We ran DFT-r2SCAN on ordered K0.5Na0.5SbO3 in R-3, No. 148 and found that its shear modulus is 45 GPa and its Young's modulus is 116 GPa.

When Sc6AlB8O3 in P-3m1, No. 164 is calculated with DFT-r2SCAN, the shear modulus is 134 GPa and the Young's modulus is 327 GPa.

When Sc6C2O2N in C2/m, No. 12 is calculated with DFT-PBEsol, the phonon-limited resistivity at 300 K along the best direction is 14.07 μΩ cm, the ratio of the highest to the lowest resistivity by direction is 2.21, the phonon-limited resistivity at 77 K by Ziman's formula is 0.76 μΩ cm, the rise of the phonon-limited resistivity with temperature at 300 K is 0.496 % per K, the Drude lifetime of the electrons at 300 K is 28.9 fs and the plasma energy in PBEsol is 2.95 eV.

When ordered Cu2Se2.5S0.5 in Pmmn, No. 59 is calculated with isotropic Eliashberg theory in r²SCAN, the superconducting temperature by isotropic Eliashberg theory in r2SCAN is 2.9 K.